1. C2NbTi (#166): r²SCAN formation enthalpy -0.90 eV/atom
2. AgCu3Pt (#160), lattice parameters set to NiAgCu3 values: TASK computed bandgap energy 0.00 eV
3. PtRuW2 (#139): r²SCAN product of resistivity and electron mean free path in the ab plane 8.602 10⁻¹⁶ Ω m², ρ0 × λ (∥ c) 11.51 10⁻¹⁶ Ω m²
4. AgIO3 (silver iodate) (#160): PBEsol conduction-band effective mass 0.54 m_0
5. GaPtSi (#129): PBEsol N(E) within ~0.2 eV of EF 0.327 states/eV per atom, direction-averaged Drude plasma frequency 6.442 eV, ħω_p,ab 6.730 eV, Drude plasma frequency for light polarized along c 5.821 eV, ⟨ρλ⟩ (orientational average) 11.64 10⁻¹⁶ Ω m², product of resistivity and electron mean free path in the ab plane 10.67 10⁻¹⁶ Ω m²
6. SnSe2 (tin(IV) selenide) (#43): WC computed bandgap energy 0.82 eV [experiment: SnSe2 (P-3m1): band gap = 1.02 eV]
7. MoSiTa (#46): AM05 (remark: doubtful: it includes the strain energy of another functional's geometry) formation enthalpy -0.52 eV/atom
8. Ag2AsPSr2 (#187): HSE06 computed minimum direct energy gap 0.562 eV, directional harmonic mean hole mass ⟨1/mh*⟩⁻¹ 0.092 m_0